Calculated properties

| compound | symmetry | theory | average effective mass m* of the heavier charge carrier relative to that of the lighter one |
|---|---|---|---|
| lithium tellurite | C2/c | r2SCAN+rVV10 | 2.14 |